Al$_{Pt}$ (next to 6 Se) in a sheet of Pt$_2$SSe$_3$ (1 out of 12) was studied in DFT-HSE06 (remark: doubtful: it includes the strain energy of another functional's geometry), where its substitution energy equals -0.22 eV.
Within PET-MAD-S 1.6 (machine-learned potential), Sn$_{Ta}$ in Zr$_2$TaRh (P4/mmm, no. 123) (1 out of 8) is found to have a substitution energy of -1.03 eV.
Within r²SCAN-L, Sb substituting for Se in MgCd3Se4 (P-43m) (1 in 16) (remark: doubtful: it includes the strain energy of another functional's geometry) is found to have a substitution energy of 2.68 eV.
Within HSE06+D3(BJ), I$_{Te}$ (site 2 of 2) in In$_4$Te$_2$SeS (R3m, no. 160) (1 out of 8) (remark: doubtful: it includes the strain energy of another functional's geometry) is found to have a substitution energy of 0.64 eV.
Ge substituting for Sb in Sr4SbP2 (I-42d) (1 in 4) was studied in DFT-HSE06, where its substitution energy equals 1.61 eV.
Within DFT-r2SCAN, Rh$_{Se}$ in β-indium monoselenide (1 out of 16) (remark: doubtful: it includes the strain energy of another functional's geometry) is found to have a substitution energy of 3.34 eV.
Within DFT (LDA), Hg$_{In}$ in Ca$_2$Zn$_3$In (Cm, no. 8) (1 out of 4) (remark: doubtful: it includes the strain energy of another functional's geometry) is found to have a substitution energy of -0.19 eV.
Au$_{Co}$ (next to 8 Co and 4 Fe) in FeCo$_2$Ni$_2$ (I4mm, no. 107) (1 out of 18) was studied in DFT-r2SCAN, where its substitution energy equals 0.86 eV.
Within DFT (LDA), Rb substituting for K (site 2 of 2) in K2LaYO4 (P2/m) (1 in 8) (remark: doubtful: it includes the strain energy of another functional's geometry) is found to have a substitution energy of 0.28 eV.
As$_{Nb}$ in L12 NbRu$_3$ (1 out of 8) was studied in PET-OMat-S (machine-learned potential), where its substitution energy equals 1.45 eV.
Mg$_{Sc}$ (14-fold site) in Sc$_2$Pd (Fd-3m, no. 227) (1 out of 16) was studied in DFT-PBEsol, where its substitution energy equals 0.33 eV.
Within DFT-HSE06, As$_{Se}$ (4-fold site) in Cr$_4$TiSe$_8$ (P-3m1, no. 164) (1 out of 16) is found to have a substitution energy of 1.55 eV.
Within SG4, Nb substituting for Ti in B19 TiPd (Pmma) (1 in 16) (remark: doubtful: it includes the strain energy of another functional's geometry) is found to have a substitution energy of 0.59 eV.
C$_{Ge}$ in SnGeSi$_6$ (Pmm2, no. 25) (1 out of 4) was studied in PET-MAD-S 1.6 (machine-learned potential), where its substitution energy equals 1.70 eV.
Mg substituting for Ti (site 1 of 3) in ZrTi3Pt4Si4 (Pm) (1 in 6) was studied in SevenNet-l3i5 (machine-learned potential), where its substitution energy equals 0.89 eV.
Within DFT (LDA), Bi$_{Sn}$ in NpIrSn (P-62m, no. 189) (1 out of 9) (remark: doubtful: it includes the strain energy of another functional's geometry) is found to have a substitution energy of 0.86 eV.
Within PET-OMAD-S (machine-learned potential), Hf$_{Ca}$ in CaMg$_3$ (P6$_3$/mmc, no. 194) (1 out of 12) is found to have a substitution energy of 0.97 eV.
Within DFT-r2SCAN, Sc$_{Nb}$ in MgNbPd$_6$ (P4/mmm, no. 123) (1 out of 4) is found to have a substitution energy of -1.28 eV.
Sn$_{P}$ (site 3 of 3) in In$_7$NP$_6$ (Cm, no. 8) (1 out of 12) was studied in rVV10 (remark: doubtful: it includes the strain energy of another functional's geometry), where its substitution energy equals 1.50 eV.
Pb$_{Si}$ (site 5 of 7) in Sn$_4$Ge$_5$Si$_7$ (P3m1, no. 156) (1 out of 21) was studied in WC (remark: doubtful: it includes the strain energy of another functional's geometry), where its substitution energy equals 0.44 eV.
Within r²SCAN+SOC, Ta$_{Sc}$ (site 3 of 3) in YSc$_3$Cu$_4$ (P4/mmm, no. 123) (1 out of 12) is found to have a substitution energy of 1.16 eV.
Sr substituting for Ba in BaCa2Au2 (Cmc21) (1 in 6) was studied in GAM (remark: doubtful: it includes the strain energy of another functional's geometry), where its substitution energy equals 0.03 eV.
Ga$_{Ge}$ in Pt$_3$Ge$_2$Si$_2$ (P-1, no. 2) (1 out of 10) was studied in DFT-HSE06, where its substitution energy equals -0.21 eV.
W$_{Mo}$ in HfZrMoN$_3$ (P6$_3$mc, no. 186) (1 out of 8) was studied in PET-OMat-S (machine-learned potential), where its substitution energy equals 0.16 eV.
Within DFT-HSE06, Ga substituting for Sn in Au5Ag5Sn2 (C2/m) (1 in 6) is found to have a substitution energy of -0.08 eV.
Within DFT-r2SCAN, S$_{P}$ (next to 1 Al and 3 Ga) in Ga$_7$AlN$_6$P$_2$ (Cm, no. 8) (1 out of 4) is found to have a substitution energy of 0.01 eV.
In$_{Fe}$ in FeZrBr$_6$ (C2/m, no. 12) (1 out of 4) was studied in PET-OMat-S (machine-learned potential) (remark: doubtful: it includes the strain energy of another functional's geometry), where its substitution energy equals -0.81 eV.
Within DFT-r2SCAN, Sr$_{Cs}$ in CsCaHF$_2$ (P4/mmm, no. 123) (1 out of 8) is found to have a substitution energy of 1.88 eV.
Within SevenNet-l3i5 (machine-learned potential), In$_{Sn}$ in Pb$_4$SnSeTe$_4$ (R-3m, no. 166) (1 out of 4) is found to have a substitution energy of 0.00 eV.
Within DFT-PBEsol, Br$_{S}$ in ullmannite-type IrSbS (1 out of 8) is found to have a substitution energy of 2.00 eV.
Pb$_{Ta}$ in L12 TaRh$_3$ (1 out of 8) was studied in DFT (LDA) (remark: doubtful: it includes the strain energy of another functional's geometry), where its substitution energy equals 2.50 eV.
Within DFT-HSE06, Br$_{S}$ (next to 3 Cd and 3 Pb) in Pb$_2$CdS$_3$ (P-3m1, no. 164) (1 out of 27) (remark: doubtful: it includes the strain energy of another functional's geometry) is found to have a substitution energy of 0.41 eV.